Computed values

When Os on Hf's site in monoclinic HfO2 (P21/c) (net spin 2 μB at charge 0 and 1 μB at charge -1) is calculated with hybrid DFT (HSE06) (remark: such values missed their lab check), the spectral width of the emission at T = 0 K (e⁻ capture, initial q = 0) is 0.52 eV. When HfCl4 adsorbed on a full inhibitor layer of 3-hexyne (bound by hexyne → C6H9* + ½ H2; 3.2 per nm²) on clean Ru(0001) (cell footprint 1.57 nm²) is calculated with transition-state theory on r2SCAN+rVV10 (remark: not checked against measurements; with estimated vibrations), the Arrhenius Ea for molecular desorption at 250 °C is 0.37 eV, the log10 of the attempt frequency for molecular desorption in s⁻¹ at 250 °C is 16.5, the log10 of the molecular desorption rate constant in s⁻¹ at 150 °C is 12.0 and the log10 of the molecular desorption rate constant in s⁻¹ at 250 °C is 12.9. When a surface Al atom (bonded to 6 Ru and Al, and to O of the adsorbate; 0.1 Å above the adsorbate-free surface's top heavy atom; one of 2 alike) beside intact adsorbed Si(OEt)4 on pristine RuAl (110) facet (adsorbed at an areal density of 1.00/nm²) is calculated with r2SCAN ΔSCF on r2SCAN+rVV10 geometries (remark: its lab check passed, but had no case like this; its calibration, in a metal, may not carry over; at best metastable, as a reacted form is lower), the aluminum 2p3/2 electron binding energy below the Fermi level after calibration against a single experimental peak is 72.21 eV. We ran RPBE on near-interface trivalent silicon (two Si back bonds, one O back bond), HfSiO4 on Si(001) (0.6 Å into the Si from interface 2, the lower (001) face of Si against HfSiO4, total charge 0, reaction: Si-H → bare Si + H in a nearby bond) (remark: one path at one site in one model; the same calculation in HSE06 missed its lab check) and found that its Ea,fwd is 2.54 eV. When N at a subsurface interstitial site of Ir(111) (5.2 N/nm² adlayer (3 per cell), weakest-bound atom placed in its most stable position 2.15 to 4.3 Å beneath the surface, all others adsorbed) is calculated with RPBE on rescaled rev-vdW-DF2 geometries (remark: the same calculation in rev-vdW-DF2 missed its lab check on pure metals; reference state: metastable, as a structure with two adatoms bonded lies lower), the energy referenced to nitrogen adsorbed on the surface is 2.73 eV. We ran r2SCAN+rVV10//rev-vdW-DF2 on the (311) surface of NiSi2 (Fm-3m) (outer planes as cut: Ni/Si/Si/Ni at depths of 0.0/0.4/1.2/1.6 Å) (remark: not checked against measurements) and found that its E_vac − EF is 4.49 eV. Measurements on NiSi2 (Fm-3m) find a work function of 5.03 eV. We ran DFT-PBEsol on the Σ3 (111)[1-10] symmetric tilt grain boundary in rock-salt ZrN (remark: not checked against measurements; sensitive to the k-points) and found that its grain-boundary energy, γGB is 0.129 J/m². We ran DLPNO-CCSD(T)/CBS//B3LYP-D4 plus ωB97M-V/SMD solvation on the aqueous cleavage of the Si-F bond of Si(OH)3-F by NH3 (3 further explicit waters, etchant at 1 mol/L, associative path) (remark: this method missed its lab check) and found that its effective activation Gibbs energy at 25 °C (maximum rise above the lowest preceding minimum, reactants included) is 82.2 kJ mol⁻¹ and its log10 of the pseudo-first-order Eyring rate constant per bond in s⁻¹ at 25 °C and 1 mol/L etchant is -1.6. We ran DFT (r2SCAN) on tetragonal (P42/nmc) Hf0.5Zr0.5O2 with La on 3.12% of the cation sites, Y on 3.12% of the cation sites and compensating vacancies on 1.56% of the O sites (stress-free, one quasi-random Hf15Zr15LaYO63 cell) (remark: the same calculation in r2SCAN+rVV10 missed its lab check; the tetragonal cell is distorted, and is tetragonal only on average) and found that its energy relative to the polar orthorhombic Pca2_1 phase is 21.7 meV per formula unit. We ran rev-vdW-DF2 on the band of the umbrella of CH3 bonded to Si (3 modes per cell) at the reacting site after the step O-H* + SiMe3(NMe2) → O-SiMe3* + HNMe2 on OH-terminated monoclinic ZrO2(-111) (4.5 bridging OH nm⁻²) (cell covering 1.3 square nanometres) (remark: such values missed their lab check in r2SCAN+rVV10; the product may have lower forms) and found that its mean harmonic wavenumber weighted by IR intensity is 1239 cm^-1. When interstitial H in amorphous In-Ga-Zn oxide (In:Ga:Zn = 1:1:4) (charge +1, as a hydroxyl whose O is bonded to Zn at 2.16 Å, In at 2.20 Å, In at 2.26 Å, with the next O 2.07 Å from H) is calculated with DFT (r2SCAN) (remark: a learned potential made the glass; this method's wavenumbers just missed their lab check), the harmonic O-H stretching frequency is 3512 cm^-1, the length of the O–H bond is 0.977 angstrom and the Bader charge of H is 0.58 e. When gaseous ZrMeF (name: fluoro(methyl)zirconium) is calculated with CCSD(T)//ωB97X-D3(BJ) (remark: not checked against measurements), the anion VDE is 1.03 eV. When an O vacancy with added 2 F (charge 0; 2.9 Å into the amorphous InGaZnO4 from the interface; nearest its centre are F at 1.1 Å, F at 1.3 Å and Ga at 2.0 Å) in a stack of amorphous SiO2 on amorphous InGaZnO4 (model 2) is calculated with PBEsol on HSE06 geometries (remark: atoms' shifts narrowly missed their lab check; one small model of the interface; includes a wider rearrangement of the stack), the initial-state Zn 2p binding energy shift due to the defect, for a single atom 3.0 Å from the defect centre is -0.62 eV, the initial-state O 1s binding energy shift due to the defect, for a single atom 3.1 Å from the defect centre is -0.90 eV, the initial-state In 3d binding energy shift due to the defect, for a single atom 3.2 Å from the defect centre is 0.39 eV, the initial-state O 1s binding energy shift due to the defect, for a single atom 3.2 Å from the defect centre is 0.17 eV, the defect-induced chemical shift of the oxygen 1s binding energy (initial state, one atom, 3rd highest value among 3 environments at 3.3 Å from the defect centre) is -0.06 eV and the initial-state ΔBE(O 1s) due to the defect (single atom, 2nd highest ΔBE of 3 site types 3.3 Å from defect center) is 0.00 eV. When the aqueous oxidation of the Si-H bond of Si(AsH2)(SiH3)(OH)-H (a cluster model of silicon with arsenic) by HO2⁻ (3 additional explicit water molecules, 1 M etchant, stepwise oxidation) is calculated with r2SCAN-D4/SMD//B3LYP-D4 (remark: this method missed its lab check; the change with temperature is unreliable), the log10 of the pseudo-first-order Eyring rate constant per bond in s⁻¹ at 80 °C and 1 mol/L etchant is 7.8. We ran r2SCAN+rVV10 on wurtzite Al0.75Sc0.25N with Zn on 8.33% of the cation sites and Ti on 8.33% of the cation sites (stress-free, one quasi-random Al28Sc12Ti4Zn4N48 cell) and found that its average Born dynamical charge of Zn transverse to the c axis is 1.90 e, its average cc component of the Born effective charge tensor of Zn is 2.03 e, its average Born dynamical charge of N transverse to the c axis is -2.77 e and its average cc component of the Born effective charge tensor of N is -2.97 e. We ran LAK on r2SCAN geometries on an In atom (neighbours O at 2.08, 2.09, 2.10 and 2.18 Å; nearest metal Ga at 2.96 Å; 1.67 Å from the defect) with the most spin in its sphere at an O vacancy holding one H (charge 0; as H on metal; the missing O was bonded to 2 In and 2 Ga; nearest metals In at 1.7 Å, Zn at 1.8 Å, Ga at 2.2 Å, Ga at 3.2 Å and Ga at 3.6 Å) in amorphous In-Ga-Zn oxide (In:Ga:Zn = 2:3:1) (remark: not checked against measurements; a learned potential made the glass; it may ionize in a larger cell; the isotropic part lacks core polarization; this form is never the stable one in HSE06) and found that its isotropic part of the ¹¹⁵In hyperfine tensor is 1644 MHz, its ¹¹⁵In hyperfine interaction along the principal axis of weakest coupling is 1565 MHz, its second-strongest principal hyperfine coupling to the indium-115 nucleus is 1572 MHz and its ¹¹⁵In hyperfine interaction along the principal axis of strongest coupling is 1795 MHz. When antipolar orthorhombic (Pbca) ZrO2 with Ge on 6.25% of the cation sites (clamped to the polar phase's (111) plane at +1% biaxial strain, in its own lowest orientation, one quasi-random Zr30Ge2O64 cell) is calculated with DFT (r2SCAN) (remark: not checked against measurements), the smallest pseudocubic lattice constant is 5.068 angstrom, the intermediate edge length of the pseudocubic cell is 5.118 angstrom and the length of the longest pseudocubic cell edge is 5.279 angstrom. We ran LAK on r2SCAN geometries on an O atom (bonded to 1 In, 1 Ga and 1 Zn; to 1 In, 1 Ga and 2 Zn without the defect; 3.81 Å from the defect) at interstitial H (charge -1; as a hydroxyl; nearest metals Zn at 2.3 Å, Ga at 2.4 Å, Zn at 2.6 Å, Ga at 2.7 Å and Zn at 2.7 Å) in a-InGaZnO4 (remark: such values missed their lab check; a learned potential made the glass; the structure isn't a minimum in HSE06; it may ionize in a larger cell; metals trap two of the electrons, and in HSE06 such forms are almost never as stable as charge +1; includes a lasting rearrangement of the glass) and found that its C_Q (e²qQ/h) of ¹⁷O is 3.15 MHz. We ran harmonic transition-state theory on rev-vdW-DF2 on the reaction Pt(MeCp)(CH3)* → Pt(CH3)* + (MeCp)* on Pt(111) (remark: this method missed its lab check on barriers) and found that its log10(k1/s⁻¹), forward step, T = 200 °C is 8.3, its log10(k1/s⁻¹), forward step, T = 300 °C is 9.2, its log10(k1/s⁻¹), forward step, T = 400 °C is 9.9 and its log10 of the site-normalized backward rate constant in s⁻¹ at unit coverages, 300 °C is 7.6. We ran PBE0-D3(BJ) on the gas-phase reaction Si(CH3)3(OC(CH3)(CHC(CH3)(O))) → Si(CH3)3(OH) + CH3C(O)CHCCH2 and found that its ν_imag of the transition state (magnitude) is 1388 cm^-1, its C-H bond length in the transition state (breaking bond) is 1.627 angstrom, its C-O bond length in the transition state (breaking bond) is 1.488 angstrom and its O-H bond length in the transition state (forming bond) is 1.12 angstrom. When Ga at the Hf position in ordered Hf0.5Zr0.5O2 (Pc) (polar orthorhombic phase, Hf and Zr in alternate (001) planes, charge 0, spin 1/2, about C1 symmetry, nucleus: Hf with 7 O at 2.03 to 2.28 Å, 3.77 Å from the atom with the most spin) is calculated with PBEsol on HSE06 geometries (remark: a lower, rearranged state exists; the isotropic part lacks core polarization), the ¹⁷⁷Hf Fermi contact hyperfine interaction is -5.29 MHz and the ¹⁷⁷Hf dipolar HFC A_dip (A∥ = A_iso + 2A_dip) is 0.06 MHz. When MoF3 surface species on an MoSi2(112) slab (tetragonal, Si-terminated) is calculated with r2SCAN+rVV10//rev-vdW-DF2 (remark: the same calculation in rev-vdW-DF2 missed its lab check), the surface binding energy of the adsorbate, Eb (negative if bound) is -3.49 eV and the formation energy referenced to solid Mo and gas-phase HF and H2 is -2.35 eV. When an O atom (bonded to 3 Hf at 2.02 to 2.09 Å; 2.9 Å from the defect's centre; 3.2 Å into the monoclinic HfO2 from the interface) at an O vacancy with added 2 H (charge -2; 1.2 Å into the monoclinic HfO2 from the interface) in a stack of m-HfO2(001) on a-SiO2 is calculated with r2SCAN ΔSCF on HSE06 geometries (remark: atoms' shifts narrowly missed their lab check; one small model of the interface), the shift in the oxygen 1s binding energy from its average in the interior of the monoclinic HfO2 in the structure without the defect is -0.46 eV. We ran ωB97M-V//ωB97X-D3(BJ) on gaseous SrCp2 (name: bis(cyclopentadienyl)strontium) and found that its C 2p character of the vertically ionized orbital is 98 % and its rms radius of the hole orbital for vertical ionization is 2.6 angstrom.